- chalcopyrite silver indium selenide (I-42d): AM05 ΔHf -0.4 eV atom⁻¹; vs expt.: formation enthalpy -241.8 kJ/mol, or -0.6265 eV/atom
- triclinic Cs2Hg3Hf2S8 (P-1): DFT (PBEsol) ΔHf -0.9 eV atom⁻¹
- tetragonal Cs2PbCl5Br (I4mm): r2SCAN meta-GGA ΔHf -1.6 eV atom⁻¹
- tetragonal Rh5Al (P4/mmm): PET-OMAD-S (machine-learned potential) ΔHf -0.3 eV atom⁻¹
- Sc2Mg (Cmcm): PET-OMat-S (machine-learned potential) ΔHf 0.0 eV atom⁻¹
- tetragonal Ta2Pb (I4/mmm): RPA@r2SCAN ΔHf 0.2 eV atom⁻¹
- TaMo3 (P4/mmm): DFT-LDA ΔHf -0.1 eV atom⁻¹
- tetragonal NiAl4 (I4/mmm): r2SCAN meta-GGA ΔHf -0.3 eV atom⁻¹
- triclinic BiSb3P4S4 (P1): DFT-LDA ΔHf -0.1 eV atom⁻¹
- WAlSe4 (Cmmm): SOGGA ΔHf -0.3 eV atom⁻¹
- rhombohedral Y2PdTe (R3m): HSE06 hybrid DFT ΔHf -1.2 eV atom⁻¹
- tetragonal Ca2ZrTiN4 (P4mm): r2SCAN+SOC ΔHf -1.6 eV atom⁻¹
- Mg5CdTe6 (P31m): r2SCAN meta-GGA ΔHf -1.0 eV atom⁻¹
- inverse perovskite Sc3InN: BEEF-vdW ΔHf -1.1 eV atom⁻¹
- orthorhombic lutetium niobate (Cmc21): DFT-LDA ΔHf -3.3 eV atom⁻¹
- Ta4ZrVN6 (P-6): DFT (PBEsol) ΔHf -1.4 eV atom⁻¹
- chalcopyrite BeCN2: r2SCAN meta-GGA ΔHf -0.5 eV atom⁻¹
- tetragonal Ti4CN (I-4m2): HSE06 hybrid DFT (remark: doubtful: it includes the strain energy of another functional's geometry) ΔHf -1.1 eV atom⁻¹
- tetragonal Al4NPAs2 (I-4): PET-OMAD-S+D3(BJ) (machine-learned potential) ΔHf -0.6 eV atom⁻¹
- rhombohedral Cs3Ag3Sb2 (R-3m): HSE06 hybrid DFT (remark: doubtful: it includes the strain energy of another functional's geometry) ΔHf -0.4 eV atom⁻¹
- rhombohedral Na2SiTeO6 (R3): r2SCAN+rVV10 ΔHf -2.0 eV atom⁻¹
- rhombohedral CdPbO3 (R-3): r2SCAN+rVV10 ΔHf -1.2 eV atom⁻¹
- orthorhombic InGa5PBi5 (Pmm2): r2SCAN meta-GGA ΔHf 0.0 eV atom⁻¹
- orthorhombic CaPtPb2O6 (Cmmm): MS-B86bl ΔHf -1.1 eV atom⁻¹